Calculated properties

Task: estimate the r2SCAN shifted to the HSE06 gap result for orthorhombic ZrSrO₃ (Cmcm, orthorhombic).
Answer: refractive index at long wavelengths 1.98, electronic permittivity 3.94, refractive index at 589 nm 2.02, birefringence at long wavelengths 0.011, birefringence at 589 nm 0.011 and Abbe number 37

Task: estimate the r2SCAN shifted to the HSE06 gap result for hexagonal SmK₃Si₂O₇ (P6₃/mcm, hexagonal).
Answer: refractive index at long wavelengths 1.61, electronic permittivity 2.59, refractive index at 589 nm 1.62, birefringence at long wavelengths 0.002, birefringence at 589 nm 0.003 and Abbe number 58